Compound & Symmetry & System & Method & Result \\
\hline
V3Rh3Co2 intermetallic & Immm, orthorhombic & - & N12 & DOS near E_F (about ±0.2 eV) 1.165 states/eV per atom; spin polarisation of the electronic states near the Fermi level 2.21 %; largest atomic spin magnetic moment 0.467 μ_B \\
ScZr2Au3Al3 & Amm2 & +2% biaxial strain in the (001) plane, other dimensions held & r²SCAN-L & DOS near E_F (about ±0.2 eV) 0.448 states/eV per atom; strain-induced change in total energy 12.07 meV/atom; mean biaxial stress (tension positive) 5.258 GPa \\
Sc5Al & P-62m & - & r2SCAN & DOS near E_F (about ±0.2 eV) 1.560 states/eV per atom \\
Ba2Pt2Pd2Sb3 & I-4m2 & - & HSE12s & DOS near E_F (about ±0.2 eV) 0.311 states/eV per atom \\
ScAlSb2 (scandium aluminum antimonide) & P63mc, hexagonal & - & LDA & DOS near E_F (about ±0.2 eV) 0.201 states/eV per atom \\
MoW2Al6 intermetallic & C222, orthorhombic & - & r2SCAN & DOS near E_F (about ±0.2 eV) 0.668 states/eV per atom \\
Zr3Au2In intermetallic & P4/mmm, tetragonal & +2% [001] uniaxial strain, lateral dimensions fixed & PBEsol & DOS near E_F (about ±0.2 eV) 0.874 states/eV per atom; stress along the uniaxial loading direction (positive for tension) 3.492 GPa \\
SrAuBi intermetallic & I41md, tetragonal & - & HSE06 & DOS near E_F (about ±0.2 eV) 0.257 states/eV per atom \\
FeCo4Pd intermetallic & P6/mmm, hexagonal & - & LDA & DOS near E_F (about ±0.2 eV) 0.858 states/eV per atom; spin polarisation of the electronic states near the Fermi level -60.15 %; largest atomic spin magnetic moment 2.610 μ_B \\
MgAlBr6 (magnesium aluminum bromide) & Fm-3m, cubic & - & r2SCAN & DOS near E_F (about ±0.2 eV) 0.734 states/eV per atom \\
TiNi6Al intermetallic & Pmm2, orthorhombic & in the unit cell of TiCu6Al & vdW-DF-C09 & DOS near E_F (about ±0.2 eV) 1.046 states/eV per atom \\
FeCo3Ni3 intermetallic & I4mm, tetragonal & - & PBEsol & DOS near E_F (about ±0.2 eV) 0.921 states/eV per atom; spin polarisation of the electronic states near the Fermi level -61.14 %; largest atomic spin magnetic moment 2.437 μ_B \\